DFT results

Calculations on the (110) facet of Mo₂RhNi (Pmmm, No. 47) (8.8 Å thick film) with DFT-LDA yield a density of states within about 0.2 eV of the Fermi level of 1.009 states/eV per atom.

Calculations on YAu₂In (P6₃/mmc, No. 194) with DFT-LDA yield a density of states within about 0.2 eV of the Fermi level of 0.489 states/eV per atom.

With HSE12, we obtain for the (100) surface of YIrPtSi2 (P4/nmm) (6.1 Å film) a density of states within about 0.2 eV of the Fermi level of 0.570 states/eV per atom.

With MS-B86bl, we obtain for LaAg2SnGe (I4mm) a density of states within about 0.2 eV of the Fermi level of 0.239 states/eV per atom.

With GAM, we obtain for a sheet of HfTi2Se6 (P-31m) (2 layers) a density of states within about 0.2 eV of the Fermi level of 0.256 states/eV per atom.

With r2SCAN+SOC, we obtain for the (10-10) surface of SrPt2Ge (P63/mmc) (3.8 Å film) (remark: doubtful) a density of states within about 0.2 eV of the Fermi level of 0.604 states/eV per atom.

With GGA-PBEsol, we obtain for the (100) facet of YNi₂SiP (I4mm, No. 107) (7.7 Å thick film) a density of states within about 0.2 eV of the Fermi level of 0.633 states/eV per atom.

Calculations on the (101) facet of Ca₅Au₄Ge (P4/mmm, No. 123) (10.4 Å thick film) with HSEsol yield a density of states within about 0.2 eV of the Fermi level of 0.415 states/eV per atom.